First-principles data

- Sn2SiTeSe2S [Cm]: PBEsol (remark: doubtful: the cell and its end members may not have kept one structure) mixing enthalpy with respect to Cm Sn2SiSe3S and Cm Sn2SiTe3S -11.66 meV per atom